[r²SCAN+rVV10] amorphous SiO2 with a surface OH density of 4.1 nm⁻², band of the Si-O stretch of OH bonded to Si (mixed with the motion of the slab's own bonds; one mode per cell) at the reacting site before the step O-H* + O-SiCl3* → (O)2SiCl2* + HCl (earlier: SiCl4 binds at O-H and loses Cl as HCl), in-plane cell area of 1.5 nm² (remark: one small patch, and a learned potential made the glass): mean length of the stretching bonds = 1.628 Å, Cartesian force constant between the bond's two atoms (along the bond) = 26.3 eV/Å², share of the named motion in the band = 74 %